Calculated properties

* one Sb atom on free-standing monolayer h-BN with a six-atom hole (one ring) whose 6 rim atoms each carry one H: RPBE on r2SCAN+rVV10 geometries (remark: not checked against measurements; assumes that the spin changes freely) penetration barrier through the sheet from the landing site 1.83 eV
* isolated Cr atom on defective free-standing ML 1T-HfSe2 (one V_Se, upper Se sublayer): RPBE on r2SCAN+rVV10 geometries (remark: not checked against measurements; may not be converged; assumes that the spin changes freely) permeation barrier through the sheet from the upper side, relative to the adsorption site where the atom lands 1.43 eV, energy barrier for penetration through the sheet from below, measured from the landing site 1.09 eV